Computed values

Compound, Case, Method, Remark, Core-level Hf 4f7/2 binding-energy shift (relative to the substrate's own line) [eV]
"fluorinated monoclinic HfO2(-111), with 18.3 F per nm²", "surface Hf atom (bonded to 4 F and O, and to N of the adsorbate; 0.1 Å above the adsorbate-free surface's top heavy atom) beside intact adsorbed Hf(NEtMe)4, coverage 0.76 per nm²", PBEsol ΔSCF on r²SCAN+rVV10 geometries, "its lab check passed, but had no case like this; the surface is metastable, as it has a lower form; a bond of the surface opens; less sure, as electrons probably drifted into a level that the hole pulls down; less sure for a transition metal in a compound", 0.40